Simulation summary

According to r²SCAN, the (010) surface of Cu2CdSnSeS3 [Cm] (ending in CuS over CuS and, on the other side, ending in CdSnSeS over CuS) has a mean surface energy of 0.50 J/m² and a mean tensile surface stress averaged over directions of 0.5 N/m. According to r²SCAN, a CoSc2(110) slab [I4/mcm] (top layer 2 Sc, then Sc and, on the other side, top layer Sc, then 2 Co) has a mean surface energy of 1.45 J/m² and a mean tensile surface stress averaged over directions of 1.0 N/m. According to r2SCAN+rVV10, a BiAs3S6(001) slab [P2_1/m] (top layer S, then As and S and, on the other side, top layer S, then As, S and As) has a mean surface energy of 0.23 J/m², an empty surface states below conduction bottom of 0.39 eV and a mean tensile surface stress averaged over directions of 0.1 N/m. According to r2SCAN+rVV10, a La2Sb(110) slab [I4/mmm] (top layer LaSb, then La and, on the other side, top layer La, then LaSb) has a mean surface energy of 0.98 J/m² and a mean tensile surface stress averaged over directions of 0.7 N/m.